DFT results

HSE06 hybrid DFT run on wurtzite GaN (space group P63mc), Sr on Ga's site, charge +1, spin 1, about Cs symmetry, nucleus: Ga with 4 N at 1.93 to 1.95 Å, 4.64 Å from the atom with the most spin, mean of 2 alike (remark: rough, as it's sensitive to the k-mesh; the isotropic part lacks core polarization) finished: gallium-69 contact hyperfine constant = -3.61 MHz, ⁶⁹Ga anisotropic hyperfine parameter b (A∥ = a + 2b) = 1.53 MHz